Computed values

* amorphous InGaZnO4 generated with a cooling rate of 270 K/ps, In atom (with a share of the trapped electrons; neighbours O at 2.22, 2.32 and 2.52 Å; nearest metal Zn at 3.06 Å; 3.89 Å from the defect) at interstitial H (charge -1; as a hydroxyl; nearest metals Zn at 2.4 Å, Ga at 2.4 Å, Ga at 2.8 Å, Ga at 3.4 Å and Ga at 3.6 Å): HSE06 ΔSCF on r2SCAN geometries (remark: not checked against measurements; a learned potential made the glass; metals trap two of the electrons, and in HSE06 such forms are almost never as stable as charge +1; includes a lasting rearrangement of the glass; without the cell's charged background, about 0.2 eV higher per unit of positive charge) ΔBE(In 3d) relative to the In mean in the defect-free film -0.23 eV
* 4H-SiC in P63mc, interstitial N next to interstitial O, 4H polytype, charge +1, Cs symmetry, further mode above the host's phonon bands: the only one, largest on a C with 4 Si as neighbours: DFT (r2SCAN) ω_harm 997 cm-1
* gaseous AlMeCl, name: chloro(methyl)aluminium: binary-encounter-Bethe (BEB) theory on Hartree-Fock orbitals with an ωB97M-V threshold (remark: not checked against measurements) peak total electron-impact ionisation cross-section 9.50 Å², electron energy at which the ionization cross section peaks 63 eV
* reaction Al(N(CH3)2)(EtCp)* → Al(N(CH3)2)* + (EtCp)* on Al-terminated RuAl(100): RPBE//rev-vdW-DF2 activation barrier relative to the adsorbed reactant 0.69 eV
* amorphous oxide with a metal composition of In:Ga:Zn = 1:3:6, Zn atom (bonded to 3 O at 1.83 to 2.01 Å), defect-free, melt-quenched sample 1: r2SCAN with semicore states (remark: such values missed their lab check; a learned potential made the glass) nuclear quadrupole coupling constant C_Q of ⁶⁷Zn 57.7 MHz
* monoclinic zirconium dioxide, Mo_Zr, total magnetic moment 1 μB for q = +1 and 2 μB for q = 0: DD-r2SCAN + one-dimensional multiphonon theory with HSE06 coupling (remark: from an extrapolated curve; other routes probably dominate; such values missed their lab check badly, and real capture can be far faster) electron-capture cross section of the +1 charge state at room temperature, direct multiphonon process 2e-22 cm²
* reaction Rh(C2H4)2(acac)* + O* → Rh(C2H4)2* + CH3C(O)2CHC(CH3)O* on Rh(111), acac: acetylacetonate: RPBE//rev-vdW-DF2 (remark: only an estimate, as no saddle converged) E_act vs. separately adsorbed reactants 1.28 eV
* the gas-phase dissociation GeMe(NH2) → Ge(NH2) + CH3: PBE0-D3(BJ)//ωB97X-D3(BJ) (remark: not checked against measurements) energy required to break the bond at T = 0 K 2.68 eV
* In-Zn-O in the amorphous phase (In:Zn at. ratio 1:3), Zn atom (bonded to 4 O; 3.31 Å from the defect) at an O vacancy holding one H (charge -1; as H on metal; the missing O was bonded to 3 In and 1 Zn; nearest metals In at 1.7 Å, Zn at 2.0 Å, Zn at 2.2 Å, Zn at 2.7 Å and Zn at 3.0 Å): LAK on r2SCAN geometries (remark: such values missed their lab check; a learned potential made the glass; it may ionize in a larger cell; metals trap two of the electrons, and in HSE06 such forms are almost never as stable as charge +1) nuclear quadrupole coupling constant C_Q of ⁶⁷Zn 16.4 MHz
* zinc blende GaN co-doped with 4.17% Mg and 2.08% Nb on the cation sites, stress-free, Ga45Mg2NbN48 SQS supercell, one configuration: r2SCAN+rVV10 effective number of nearest neighbors of Ga 4.0, d_mean(Ga), bond length 1.945 angstrom, effective number of nearest neighbors of Nb 4.0, d_mean(Nb), bond length 1.948 angstrom, effective number of nearest neighbors of Mg 4.0, d_mean(Mg), bond length 2.033 angstrom
* Ga-Zn-O in the amorphous phase (Ga:Zn at. ratio 1:1), Ga atom (with a share of the trapped electrons; neighbours O at 1.88, 1.88 and 1.92 Å; nearest metal Ga at 2.48 Å; 4.72 Å from the defect) at an O vacancy holding one H (charge -1; as H on metal; the missing O was bonded to 2 Ga and 1 Zn; nearest metals Ga at 1.9 Å, Zn at 1.9 Å, Ga at 2.4 Å, Zn at 3.2 Å and Ga at 3.3 Å): HSE06 ΔSCF on r2SCAN geometries (remark: not checked against measurements; a learned potential made the glass; metals trap two of the electrons, and in HSE06 such forms are almost never as stable as charge +1; without the cell's charged background, about 0.2 eV higher per unit of positive charge) ΔBE(Ga 2p) relative to the Ga mean in the defect-free film -0.80 eV
* reaction Ru(cymene)(chd)* → Ru(cyclo[CH2CHCHCHCHCH])(cymene)* + H* on Ru(0001) precovered with 0.6 cymene per nm², 1.59 nm² cell, chd: 1,3-cyclohexadiene, cymene: p-cymene: harmonic transition-state theory on optB88-vdW//rev-vdW-DF2 (remark: the same calculation in rev-vdW-DF2 missed its lab check on clean surfaces' barriers; any barrier to entering the layer is left out; may be too fast, as any rise to the separated fragments isn't counted) log₁₀ of the reaction probability per gas-surface collision at 300 °C, without blocking by the layer 0.0
* gas-phase reaction GaMe2(GeH3) → GaMe2 + GeH3: a collision-limit estimate on CCSD(T)//PBE0-D3(BJ) (remark: not checked against measurements) upper-limit estimate of log10(k_∞ / s⁻¹) at T = 200 °C -14.9, upper-limit estimate of log10(k_∞ / s⁻¹) at T = 300 °C -9.4, upper-limit estimate of log10(k_∞ / s⁻¹) at T = 400 °C -5.5
* (111) surface of germanium with one Cl atop every top-layer Ge atom, etch step (*Ge)3GeCl + H(g) → (*Ge)2GeHCl + *Ge• (H• breaking the Ge-Ge back bond), 1.25 nm² surface cell: r2SCAN+rVV10 (remark: the saddle may be that of another motion) interatomic Ge-H distance in the activated complex (bond made by the reaction) 3.52 angstrom, Ge···Ge separation in the transition state, a bond that is broken 2.43 angstrom, lower bound on the imaginary frequency of the transition state 274 cm-1
* NiSi2 in Fm-3m, randomly placed P atoms on Si sites, 5.8 per 100 lattice sites, or 9% of the Si sites: r2SCAN on PBEsol geometries N(E_F) 0.29 states/(eV atom)
* aqueous Si(OH)2F-F + OH⁻ reaction (Si-F bond broken), 3 additional explicit water molecules, 1 M etchant, associative mechanism: DLPNO-CCSD(T)/CBS//B3LYP-D4 plus ωB97M-V/SMD solvation (remark: this method missed its lab check) free energy of the pre-reaction complex with respect to the isolated reactants at 25 °C -34.9 kJ mol⁻¹, G(TS1) − G(separated reactants) for Si–O bond formation with H transfer at 25 °C 23.6 kJ mol⁻¹, relative Gibbs energy of the intermediate adduct (25 °C, separated reactants taken as zero) -56.3 kJ mol⁻¹, ΔG‡(TS2) with respect to the separated reactants for Si–F bond scission at 25 °C -31.9 kJ mol⁻¹, ΔG(separated reactants → product complex) at 25 °C -46.6 kJ mol⁻¹